DFT results

Compound	Symmetry	Case	Method	Remark	Result
(001) silicon with HfO2 over an interlayer of SiO2	-	Si atom (bonded to 3 O at 1.61 to 1.62 Å and 1 Si at 2.35 Å; bonded to the added O; 0.1 Å into the Si from the Si/SiO2 interface at the channel's upper face) at interstitial O (charge 0; 1.4 Å into the amorphous SiO2 from the Si/SiO2 interface at the channel's upper face) in a stack	r2SCAN ΔSCF on HSE06 geometries	atoms' shifts narrowly missed their lab check; one small model of the interface; atoms move off their sites; the frozen core made Si's shifts 12% too large in test molecules	core-level Si 2p binding-energy shift (relative to the same atom without the defect) 0.47 eV
TaN(001)/amorphous SiO2/TaN(001) with an excess of 4.0 O atoms nm⁻²	-	Si atom (bonded to 3 O at 1.63 to 1.65 Å and 1 Si at 2.41 Å; 1.5 Å from the defect's centre; 3.0 Å into the amorphous SiO2 from the electrode's outer plane) at an O vacancy (3.9 Å into the amorphous SiO2 from the electrode's outer plane) in a stack	r2SCAN ΔSCF	atoms' shifts narrowly missed their lab check; one small model of the interface; the frozen core made Si's shifts 12% too large in test molecules	core-level Si 2p binding-energy shift (relative to the same atom without the defect) -0.41 eV
heteroepitaxial Si0.5Ge0.5 on Si(001) constrained to the substrate's in-plane lattice constant	-	Si atom (bonded to 2 Si at 2.35 to 2.41 Å and 1 Ge at 2.40 Å; 2.1 Å from the defect's centre; 6.2 Å into the Si0.5Ge0.5 from the interface) at a Ge vacancy (charge -1; spin moment 1 μB; 4.9 Å into the Si0.5Ge0.5 from the interface) in a stack	HSE06 ΔSCF	atoms' shifts narrowly missed their lab check; one small model of the interface; the mean of any spin-split line; includes a move of the unpaired electrons, which photoemission may not show; the frozen core made Si's shifts 12% too large in test molecules	core-level Si 2p binding-energy shift (relative to the mean line inside the Si0.5Ge0.5 without the defect) -0.78 eV
Si3N4/GaN stack with interfaces on the polar GaN faces	-	Si atom (bonded to 3 N at 1.73 to 1.80 Å; 1.7 Å from the defect's centre; 4.5 Å into the amorphous Si3N4 from the interface at the Ga face (0001) of GaN) at an N vacancy (charge 0; spin moment 1 μB; 3.4 Å into the amorphous Si3N4 from the interface at the Ga face (0001) of GaN) in a stack	r2SCAN ΔSCF on HSE06 geometries	atoms' shifts narrowly missed their lab check; one small model of the interface; the mean of any spin-split line; the frozen core made Si's shifts 12% too large in test molecules	core-level Si 2p binding-energy shift (relative to the mean line inside the amorphous Si3N4 without the defect) -0.84 eV
SiO2/Si(001) interface	-	Si atom (bonded to 1 Br at 2.22 Å and 3 Si at 2.32 to 2.40 Å; bonded to the added Br; 0.9 Å into the Si from the interface) at a Si dangling bond (backed by three Si, a model of the Pb1 centre) with added Br (charge 0; at the interface) in a stack	PBEsol ΔSCF on HSE06 geometries	atoms' shifts narrowly missed their lab check; one small model of the interface; the frozen core made Si's shifts 12% too large in test molecules	core-level Si 2p binding-energy shift (relative to the same atom without the defect) 0.55 eV; initial-state part of the Si 2p shift (relative to the same atom without the defect) 0.63 eV; final-state (screening) part of the Si 2p shift (relative to the same atom without the defect) -0.08 eV
amorphous SiO2 on monolayer MoS2	-	Si atom (bonded to 3 O at 1.59 to 1.60 Å and 1 S at 2.33 Å; 2.6 Å from the defect's centre; 1.4 Å into the amorphous SiO2 from the interface) at an O vacancy (charge +2; 1.8 Å into the amorphous SiO2 from the interface) in a stack	r2SCAN ΔSCF on HSE06+D3(BJ) geometries	atoms' shifts narrowly missed their lab check; one small model of the interface; includes a wider rearrangement of the stack; the frozen core made Si's shifts 12% too large in test molecules	core-level Si 2p binding-energy shift (relative to the same atom without the defect) 0.91 eV
nitrided SiO2 on 4H-SiC(11-20)	-	Si atom (bonded to 1 O at 1.64 Å, 2 N at 1.76 to 1.77 Å and 1 C at 1.85 Å; 3.5 Å from the defect's centre; 0.8 Å into the 4H-SiC from the interface) at interstitial H (charge -1; 3.8 Å into the 4H-SiC from the interface) in a stack	r2SCAN ΔSCF on HSE06 geometries	atoms' shifts narrowly missed their lab check; one small model of the interface; the frozen core made Si's shifts 12% too large in test molecules	core-level Si 2p binding-energy shift (relative to the same atom without the defect) -0.53 eV
TiN(001)/amorphous SiO2/TiN(001) with an excess of 1.7 O atoms nm⁻²	-	Si atom (bonded to 2 O at 1.66 to 1.76 Å, 1 N at 1.93 Å and 1 Ti at 2.56 Å; 2.9 Å from the defect's centre; 2.0 Å into the amorphous SiO2 from the electrode's outer plane) at H on O's site (2.0 Å into the amorphous SiO2 from the electrode's outer plane) in a stack	PBEsol ΔSCF on r2SCAN geometries	atoms' shifts narrowly missed their lab check; one small model of the interface; the shift's zero is unsure by a few tenths of an eV; the frozen core made Si's shifts 12% too large in test molecules	core-level Si 2p binding-energy shift (relative to the mean line 3 to 5.5 Å from the metal in the amorphous SiO2 without the defect) -1.89 eV; initial-state part of the Si 2p shift (relative to the mean line 3 to 5.5 Å from the metal in the amorphous SiO2 without the defect) -0.49 eV; final-state (screening) part of the Si 2p shift (relative to the mean line 3 to 5.5 Å from the metal in the amorphous SiO2 without the defect) -1.40 eV
B3 aluminum arsenide	-	Si-Si pair (Si_Al–Si_Al), charge 0, atom: Si with 3 As at 2.40 Å and 3 Al at 2.94 to 2.96 Å, part of the defect	PBEsol ΔSCF on r2SCAN geometries	such values missed their lab check; one k-point can split like atoms by about 0.3 eV; the frozen core may make Si's shifts 10 to 20% too large	core-level Si 2p binding-energy shift (relative to Si on Al's site at charge +1) -1.45 eV
4H-SiC	P63mc	Si on C's site next to Ti on Si's site, 4H polytype, charge 0, on the C site with 4 Si at 1.89 Å and the Si site with 4 C at 1.88 to 1.89 Å, atom: Si with 3 Si at 2.17 to 2.18 Å and 1 Ti at 2.35 Å, part of the defect	r2SCAN ΔSCF	such values missed their lab check; the frozen core may make Si's shifts 10 to 20% too large	core-level Si 2p binding-energy shift (relative to the mean over Si's sites in the perfect crystal) -3.29 eV; initial-state part of the Si 2p shift (relative to the mean over Si's sites in the perfect crystal) -2.85 eV; final-state (screening) part of the Si 2p shift (relative to the mean over Si's sites in the perfect crystal) -0.44 eV
Si3N4/Si(001) interface	-	Si atom (bonded to 3 N at 1.71 to 1.80 Å and 1 Si at 2.26 Å; 2.3 Å from the defect's centre; 3.6 Å into the amorphous Si3N4 from the interface) at an N vacancy (charge -1; 3.2 Å into the amorphous Si3N4 from the interface) in a stack	HSE06 ΔSCF	atoms' shifts narrowly missed their lab check; one small model of the interface; the frozen core made Si's shifts 12% too large in test molecules	core-level Si 2p binding-energy shift (relative to the same atom without the defect) -1.58 eV
CuAu-type In0.5Ga0.5As	-	Zn-Si pair (Zn_Ga–Si_In), In and Ga in alternate (001) planes (the real alloy is mostly random), charge 0, atom: Si with 4 As at 2.39 to 2.42 Å, part of the defect	HSE06 ΔSCF on r2SCAN geometries	such values missed their lab check; one k-point can split like atoms by about 0.3 eV; the frozen core may make Si's shifts 10 to 20% too large	core-level Si 2p binding-energy shift (relative to Si on Ga's site at charge +1) -0.35 eV
Hf0.5Zr0.5O2/SiO2 on Si(001)	-	Si atom (bonded to 4 O at 1.60 to 1.68 Å; 4.1 Å from the defect's centre; 0.9 Å into the amorphous SiO2 from the SiO2/Hf0.5Zr0.5O2 interface nearest the channel's lower face) at interstitial H (charge +1; 1.2 Å into the amorphous SiO2 from the SiO2/Hf0.5Zr0.5O2 interface nearest the channel's lower face) in a stack	HSE06 ΔSCF	atoms' shifts narrowly missed their lab check; one small model of the interface; the frozen core made Si's shifts 12% too large in test molecules; includes this model's interface dipole	core-level Si 2p binding-energy shift (relative to the mean line inside the Si without the defect) 4.20 eV
ordered Hf0.5Zr0.5O2	Pc, No. 7	Ta-Si pair (Ta_Hf–Si_Hf), polar orthorhombic phase, Hf and Zr in alternate (001) planes, charge -1, atom: Si with 3 O at 1.73 to 1.79 Å, part of the defect	PBEsol ΔSCF on r2SCAN geometries	such values missed their lab check; the frozen core may make Si's shifts 10 to 20% too large	core-level Si 2p binding-energy shift (relative to Si on Hf's site at charge 0) -2.52 eV
HfSiO4	I41/amd	F on O's site next to Si on Hf's site, charge -1, atom: Si with 3 O at 1.83 to 1.96 Å, part of the defect	PBEsol ΔSCF on r2SCAN geometries	such values missed their lab check; the frozen core may make Si's shifts 10 to 20% too large	core-level Si 2p binding-energy shift (relative to the perfect crystal) -1.32 eV
bilayer of a-SiO2 on top of a-InGaZnO4	-	Si atom (bonded to 4 O at 1.59 to 1.65 Å; 2.5 Å from the defect's centre; 2.6 Å into the amorphous SiO2 from the interface) at interstitial O (charge 0; 1.6 Å into the amorphous SiO2 from the interface) in a stack	r2SCAN ΔSCF on HSE06 geometries	atoms' shifts narrowly missed their lab check; one small model of the interface; the frozen core made Si's shifts 12% too large in test molecules	core-level Si 2p binding-energy shift (relative to the same atom without the defect) -0.30 eV
SiO2/strained-Si0.5Ge0.5(001) (in-plane lattice constant of Si)	-	Si atom (bonded to 3 O at 1.62 to 1.65 Å and 1 Si at 2.51 Å; 1.3 Å from the defect's centre; 5.3 Å into the amorphous SiO2 from the interface) at an O vacancy (charge 0; 4.5 Å into the amorphous SiO2 from the interface) in a stack	r2SCAN ΔSCF on HSE06 geometries	atoms' shifts narrowly missed their lab check; one small model of the interface; the alloy is an ordered stand-in; the frozen core made Si's shifts 12% too large in test molecules; includes this model's interface dipole	core-level Si 2p binding-energy shift (relative to the mean line inside the Si0.5Ge0.5 without the defect) 3.77 eV
SiO2/strained-Si0.75Ge0.25(001) (in-plane lattice constant of Si)	-	Si atom (bonded to 2 Si at 2.31 to 2.34 Å and 1 Ge at 2.44 Å; 0.0 Å from the defect's centre; 0.7 Å into the Si0.75Ge0.25 from the interface) at a Si dangling bond (backed by two Si and one Ge, a centre of the Pb family) (charge -1; 0.7 Å into the Si0.75Ge0.25 from the interface) in a stack	HSE06 ΔSCF	atoms' shifts narrowly missed their lab check; one small model of the interface; the alloy is an ordered stand-in; the frozen core made Si's shifts 12% too large in test molecules	core-level Si 2p binding-energy shift (relative to the same atom without the defect) -1.48 eV
SiO2/GaN stack with interfaces on the polar GaN faces	-	Si atom (bonded to 3 O at 1.56 Å; 2.1 Å from the defect's centre; 3.9 Å into the amorphous SiO2 from the interface at the Ga face (0001) of GaN) at an O vacancy (charge +2; 2.5 Å into the amorphous SiO2 from the interface at the Ga face (0001) of GaN) in a stack	r2SCAN ΔSCF on HSE06 geometries	atoms' shifts narrowly missed their lab check; one small model of the interface; a bond of the stack has broken; this charge may be bound only by the small cell; the frozen core made Si's shifts 12% too large in test molecules	core-level Si 2p binding-energy shift (relative to the mean line inside the amorphous SiO2 without the defect) 2.10 eV
SiO2 with an underlying Si3N4 layer	-	Si atom (bonded to 3 O at 1.65 to 1.70 Å and 1 Si at 2.36 Å; 1.3 Å from the defect's centre; 1.5 Å into the amorphous SiO2 from the interface) at an O vacancy (charge -2; 0.4 Å into the amorphous SiO2 from the interface) in a stack	r2SCAN ΔSCF on HSE06 geometries	atoms' shifts narrowly missed their lab check; one small model of the interface; the carrier is trapped on other atoms nearby; the frozen core made Si's shifts 12% too large in test molecules	core-level Si 2p binding-energy shift (relative to the same atom without the defect) -2.52 eV
Si4O5N2 on Si(001)	-	Si atom (bonded to 3 O at 1.59 to 1.84 Å and 1 N at 1.67 Å; 2.8 Å from the defect's centre; 2.2 Å into the amorphous Si4O5N2 from the interface) at an O vacancy (charge +1; spin moment 1 μB; 4.7 Å into the amorphous Si4O5N2 from the interface) in a stack	r2SCAN ΔSCF on HSE06 geometries	atoms' shifts narrowly missed their lab check; one small model of the interface; the mean of any spin-split line; atoms move off their sites; a bond of the stack has broken; the frozen core made Si's shifts 12% too large in test molecules; includes this model's interface dipole	core-level Si 2p binding-energy shift (relative to the mean line inside the Si without the defect) 4.57 eV
Si0.75Ge0.25(001) channel strained to Si with HfO2/SiO2 as gate dielectric	-	Si atom (bonded to 2 O at 1.64 to 1.67 Å and 2 Si at 2.34 to 2.39 Å; bonded to the added O; 0.4 Å into the Si0.75Ge0.25 from the Si0.75Ge0.25/SiO2 interface at the channel's upper face) at an O vacancy with added H and OH (charge 0; 0.2 Å into the amorphous SiO2 from the Si0.75Ge0.25/SiO2 interface at the channel's upper face) in a stack	HSE06 ΔSCF	atoms' shifts narrowly missed their lab check; one small model of the interface; the alloy is an ordered stand-in; the frozen core made Si's shifts 12% too large in test molecules	core-level Si 2p binding-energy shift (relative to the same atom without the defect) 0.10 eV